According to r²SCAN+rVV10, amorphous Al46Hf28Si20La6 oxide (remark: a learned potential made the glass) has a ρ of 5.147 g/cm^3, an E of 120.100 GPa, a mean cationic coordination number ⟨CN⟩ of 5.107, a bond length (mean) of 1.952 Å and a formation energy of -3.331 eV atom⁻¹.

At the r²SCAN+rVV10 level, a-Si-Al-B-O-N (cation ratio Si:Al:B = 40:38:22, N/(N+O) = 0.17) (remark: a learned potential made the glass) shows a ρ of 2.553 g/cm^3, an E of 94.317 GPa, a mean cationic coordination number ⟨CN⟩ of 3.896, a bond length (mean) of 1.681 Å and a formation energy of -2.572 eV atom⁻¹.

At the r²SCAN+rVV10 level, a-ZnZrGaOx (Zn:Zr:Ga = 65:28:7) (remark: a learned potential made the glass) shows a ρ of 5.55 g/cm^3.

According to r²SCAN+rVV10, amorphous Al46Zr30Si15Hf9 oxide (remark: a learned potential made the glass) has a ρ of 4.50 g/cm^3.

According to r²SCAN+rVV10, a-ZnGeHfSnOx (Zn:Ge:Hf:Sn = 49:22:17:12) (remark: a learned potential made the glass) has a ρ of 6.34 g/cm^3.

At the a learned potential level, a-As–Te (45 at.% As and 55 at.% Te) shows a ρ of 5.396 g/cm^3, an atomic number density of 31.275 atoms/nm³ and an average coordination number Z of 2.623.

At the r²SCAN+rVV10 level, amorphous Si50K29P21 oxide (remark: a learned potential made the glass) shows a ρ of 2.36 g/cm^3.

According to r²SCAN+rVV10, a-Ge–Se–S (26 at.% Ge, 10 at.% Se and 64 at.% S) (remark: a learned potential made the glass) has a ρ of 2.707 g/cm^3, an E of 11.235 GPa, an average atomic coordination of 2.520, a bond length (mean) of 2.229 Å and a formation energy of -0.204 eV atom⁻¹.